Simulation summary

r2SCAN meta-GGA gives trigonal CoNiGa2Ge in No. 156 a density of 8.14 g/cm³, an energy relative to competing phases of 23 meV/atom, an atomisation energy per atom of 4.04 eV per atom and a density of states at the Fermi energy of 0.27 per eV per atom.